Calculated properties

Fr₂YBr₅ (space group P4/mmm) by r2SCAN+rVV10 → density 4.52 g/cm³, energy above competing phases 40 meV/atom
orthorhombic BaF2 (space group Pnma) by an optimally tuned hybrid (PBE-based) → tuned share of exact exchange at short range 42.3 %, spread of the Wannier function that it's tuned on 0.86 Å²
TlYS₂ (space group R3̄m) by r²SCAN → net moment 0.00 μB/atom
Zr3Ti2GaAl3 (space group P63/mcm) by r²SCAN (remark: the magnetic order is undecided) → net moment 0.23 μB/atom